{"compound": "gamma-MoC", "method": "r2SCAN", "reflectivity for light of wavelength 450 nm [%]": 55, "reflectivity for light of wavelength 550 nm [%]": 49, "reflectivity for light of wavelength 633 nm [%]": 47, "reflectivity for light of wavelength 650 nm [%]": 47}
{"compound": "Hg₃Tl₄S₂", "space_group": "C2/m, no. 12", "method": "r2SCAN+rVV10", "reflectivity for light of wavelength 450 nm [%]": 50, "reflectivity for light of wavelength 550 nm [%]": 46, "reflectivity for light of wavelength 633 nm [%]": 46, "reflectivity for light of wavelength 650 nm [%]": 45}
{"compound": "Sr3Au4As2", "space_group": "C2/m", "method": "r2SCAN+rVV10", "reflectivity for light of wavelength 450 nm [%]": 47, "reflectivity for light of wavelength 550 nm [%]": 47, "reflectivity for light of wavelength 633 nm [%]": 43, "reflectivity for light of wavelength 650 nm [%]": 42}
{"compound": "Sr₂RhZn", "space_group": "Amm2, no. 38", "method": "r2SCAN", "reflectivity for light of wavelength 450 nm [%]": 49, "reflectivity for light of wavelength 550 nm [%]": 53, "reflectivity for light of wavelength 633 nm [%]": 50, "reflectivity for light of wavelength 650 nm [%]": 51}
{"compound": "HfPd₁₄Zn", "space_group": "P4/mmm, no. 123", "method": "r2SCAN", "reflectivity for light of wavelength 450 nm [%]": 57, "reflectivity for light of wavelength 550 nm [%]": 61, "reflectivity for light of wavelength 633 nm [%]": 66, "reflectivity for light of wavelength 650 nm [%]": 66}
{"compound": "YSc5Ni4", "space_group": "P4/mmm", "method": "r2SCAN", "reflectivity for light of wavelength 450 nm [%]": 36, "reflectivity for light of wavelength 550 nm [%]": 39, "reflectivity for light of wavelength 633 nm [%]": 46, "reflectivity for light of wavelength 650 nm [%]": 48}
{"compound": "DyMgSn", "space_group": "I4/mmm", "method": "r2SCAN", "reflectivity for light of wavelength 450 nm [%]": 43, "reflectivity for light of wavelength 550 nm [%]": 46, "reflectivity for light of wavelength 633 nm [%]": 45, "reflectivity for light of wavelength 650 nm [%]": 44}
{"compound": "AgBi₂GeTe₄", "space_group": "P2/m, no. 10", "method": "r2SCAN+rVV10", "reflectivity for light of wavelength 450 nm [%]": 77, "reflectivity for light of wavelength 550 nm [%]": 74, "reflectivity for light of wavelength 633 nm [%]": 71, "reflectivity for light of wavelength 650 nm [%]": 71}
{"compound": "Pd₃In₇", "space_group": "Im3̄m, no. 229", "method": "r2SCAN", "reflectivity for light of wavelength 450 nm [%]": 70, "reflectivity for light of wavelength 550 nm [%]": 68, "reflectivity for light of wavelength 633 nm [%]": 68, "reflectivity for light of wavelength 650 nm [%]": 68}
{"compound": "Y3Mg", "space_group": "Immm", "method": "r2SCAN", "reflectivity for light of wavelength 450 nm [%]": 57, "reflectivity for light of wavelength 550 nm [%]": 58, "reflectivity for light of wavelength 633 nm [%]": 56, "reflectivity for light of wavelength 650 nm [%]": 55}
{"compound": "bcc Tb", "method": "r2SCAN", "reflectivity for light of wavelength 450 nm [%]": 50, "reflectivity for light of wavelength 550 nm [%]": 47, "reflectivity for light of wavelength 633 nm [%]": 46, "reflectivity for light of wavelength 650 nm [%]": 46}
{"compound": "K₄NaZn₃F₁₂", "space_group": "Im3̄m, no. 229", "method": "r2SCAN", "reflectivity for light of wavelength 450 nm [%]": 5, "reflectivity for light of wavelength 550 nm [%]": 3, "reflectivity for light of wavelength 633 nm [%]": 2, "reflectivity for light of wavelength 650 nm [%]": 1}
{"compound": "Zr2NiZn", "space_group": "P4/mmm", "method": "r2SCAN", "reflectivity for light of wavelength 450 nm [%]": 46, "reflectivity for light of wavelength 550 nm [%]": 50, "reflectivity for light of wavelength 633 nm [%]": 50, "reflectivity for light of wavelength 650 nm [%]": 50}
{"compound": "PdCuSb₄", "space_group": "P2₁/c, no. 14", "method": "r2SCAN", "reflectivity for light of wavelength 450 nm [%]": 68, "reflectivity for light of wavelength 550 nm [%]": 65, "reflectivity for light of wavelength 633 nm [%]": 65, "reflectivity for light of wavelength 650 nm [%]": 65}
{"compound": "Hg₃Ga₂I₂", "space_group": "P2/m, no. 10", "method": "r2SCAN+rVV10", "reflectivity for light of wavelength 450 nm [%]": 32, "reflectivity for light of wavelength 550 nm [%]": 34, "reflectivity for light of wavelength 633 nm [%]": 42, "reflectivity for light of wavelength 650 nm [%]": 43}
{"compound": "La₄NiPt₃", "space_group": "Pmm2, no. 25", "method": "r2SCAN", "reflectivity for light of wavelength 450 nm [%]": 46, "reflectivity for light of wavelength 550 nm [%]": 47, "reflectivity for light of wavelength 633 nm [%]": 48, "reflectivity for light of wavelength 650 nm [%]": 49}
{"compound": "Sc₂AgIn", "space_group": "P4/mmm, no. 123", "method": "r2SCAN", "reflectivity for light of wavelength 450 nm [%]": 43, "reflectivity for light of wavelength 550 nm [%]": 48, "reflectivity for light of wavelength 633 nm [%]": 52, "reflectivity for light of wavelength 650 nm [%]": 52}
{"compound": "Ca₂Pd", "space_group": "I4/mcm, no. 140", "method": "r2SCAN", "reflectivity for light of wavelength 450 nm [%]": 41, "reflectivity for light of wavelength 550 nm [%]": 64, "reflectivity for light of wavelength 633 nm [%]": 74, "reflectivity for light of wavelength 650 nm [%]": 75}
{"compound": "Ca₃YPt₈", "space_group": "R3m, no. 160", "method": "r2SCAN", "reflectivity for light of wavelength 450 nm [%]": 56, "reflectivity for light of wavelength 550 nm [%]": 57, "reflectivity for light of wavelength 633 nm [%]": 56, "reflectivity for light of wavelength 650 nm [%]": 56}
{"compound": "V₂FePtN", "space_group": "P4/mmm, no. 123", "method": "r2SCAN", "reflectivity for light of wavelength 450 nm [%]": 53, "reflectivity for light of wavelength 550 nm [%]": 56, "reflectivity for light of wavelength 633 nm [%]": 60, "reflectivity for light of wavelength 650 nm [%]": 60}
{"compound": "TiPt₉Al₂", "space_group": "P4/mmm, no. 123", "method": "r2SCAN", "reflectivity for light of wavelength 450 nm [%]": 63, "reflectivity for light of wavelength 550 nm [%]": 63, "reflectivity for light of wavelength 633 nm [%]": 61, "reflectivity for light of wavelength 650 nm [%]": 60}
{"compound": "CaAl₇", "space_group": "Fm3̄m, no. 225", "method": "r2SCAN", "reflectivity for light of wavelength 450 nm [%]": 84, "reflectivity for light of wavelength 550 nm [%]": 82, "reflectivity for light of wavelength 633 nm [%]": 82, "reflectivity for light of wavelength 650 nm [%]": 82}
{"compound": "HoCoSi₂", "space_group": "Cmcm, no. 63", "method": "r2SCAN", "reflectivity for light of wavelength 450 nm [%]": 40, "reflectivity for light of wavelength 550 nm [%]": 39, "reflectivity for light of wavelength 633 nm [%]": 44, "reflectivity for light of wavelength 650 nm [%]": 46}
{"compound": "Y₂Pd₃CuAl₄", "space_group": "P4̄m2, no. 115", "method": "r2SCAN", "reflectivity for light of wavelength 450 nm [%]": 43, "reflectivity for light of wavelength 550 nm [%]": 66, "reflectivity for light of wavelength 633 nm [%]": 74, "reflectivity for light of wavelength 650 nm [%]": 75}
{"compound": "Nb₂AuC", "space_group": "R3̄m, no. 166", "method": "r2SCAN", "reflectivity for light of wavelength 450 nm [%]": 49, "reflectivity for light of wavelength 550 nm [%]": 49, "reflectivity for light of wavelength 633 nm [%]": 49, "reflectivity for light of wavelength 650 nm [%]": 51}
{"compound": "ZrTi₅N₄", "space_group": "C2/m, no. 12", "method": "r2SCAN", "reflectivity for light of wavelength 450 nm [%]": 50, "reflectivity for light of wavelength 550 nm [%]": 53, "reflectivity for light of wavelength 633 nm [%]": 57, "reflectivity for light of wavelength 650 nm [%]": 58}
{"compound": "Lu₃Cu₄Ge₄", "space_group": "Immm, no. 71", "method": "r2SCAN", "reflectivity for light of wavelength 450 nm [%]": 48, "reflectivity for light of wavelength 550 nm [%]": 46, "reflectivity for light of wavelength 633 nm [%]": 49, "reflectivity for light of wavelength 650 nm [%]": 50}
{"compound": "PbTe3", "space_group": "Im-3m", "method": "r2SCAN+rVV10", "reflectivity for light of wavelength 450 nm [%]": 77, "reflectivity for light of wavelength 550 nm [%]": 74, "reflectivity for light of wavelength 633 nm [%]": 60, "reflectivity for light of wavelength 650 nm [%]": 56}
{"compound": "LiPrGe", "space_group": "P-62m", "method": "r2SCAN", "reflectivity for light of wavelength 450 nm [%]": 48, "reflectivity for light of wavelength 550 nm [%]": 53, "reflectivity for light of wavelength 633 nm [%]": 52, "reflectivity for light of wavelength 650 nm [%]": 51}
{"compound": "LaPt₆Ge₃Si", "space_group": "P6̄m2, no. 187", "method": "r2SCAN", "reflectivity for light of wavelength 450 nm [%]": 47, "reflectivity for light of wavelength 550 nm [%]": 45, "reflectivity for light of wavelength 633 nm [%]": 49, "reflectivity for light of wavelength 650 nm [%]": 49}
{"compound": "Ca₂MgAu₃", "space_group": "P3̄m1, no. 164", "method": "r2SCAN", "reflectivity for light of wavelength 450 nm [%]": 67, "reflectivity for light of wavelength 550 nm [%]": 71, "reflectivity for light of wavelength 633 nm [%]": 74, "reflectivity for light of wavelength 650 nm [%]": 75}
{"compound": "Sc₃Hf₅As₈", "space_group": "R3̄m, no. 166", "method": "r2SCAN", "reflectivity for light of wavelength 450 nm [%]": 38, "reflectivity for light of wavelength 550 nm [%]": 35, "reflectivity for light of wavelength 633 nm [%]": 33, "reflectivity for light of wavelength 650 nm [%]": 33}